Simulation summary

LDA gives VTa₄TiC₆ (vanadium tantalum titanium carbide) (P3̄m1, no. 164) (remark: doubtful: it includes the strain energy of another functional's geometry) an enthalpy of formation of -0.69 eV/atom.
LDA gives Hg₂ZnSeTe₂ (I4̄m2, no. 119) an enthalpy of formation of -0.24 eV/atom.
SCAN predicts that TaAl₂Cu intermetallic (P4/mmm, no. 123) has an enthalpy of formation of -0.30 eV/atom.
optB88-vdW predicts that ordered CrSn₀.₅Ge₁.₅ (Amm2, no. 38) has an enthalpy of formation of 0.24 eV/atom.
rVV10 predicts that CdSn₂IBr₅ (Cm, no. 8) has an enthalpy of formation of -1.04 eV/atom.
r2SCAN predicts that SrZnOTe (Cmc21) has an enthalpy of formation of -1.79 eV/atom.
TM predicts that WMoSiN (Pmm2) (remark: doubtful: it includes the strain energy of another functional's geometry) has an enthalpy of formation of -0.17 eV/atom.
AM05 predicts that Mg4ZnGa (I422) has an enthalpy of formation of -0.08 eV/atom.
r2SCAN gives Cs₂KTl₃I₆ (cesium potassium thallium iodide) (Cm, no. 8) an enthalpy of formation of -1.35 eV/atom.
TM predicts that Ni6SnPb (Cmmm) has an enthalpy of formation of -0.07 eV/atom.
PBEsol gives AgCu₂AsTe₄ (I4̄2m, no. 121) an enthalpy of formation of 0.02 eV/atom.
PET-MAD-S 1.6 (machine-learned potential) gives BaMgCu₂Al₂ intermetallic (P3̄m1, no. 164) an enthalpy of formation of -0.22 eV/atom.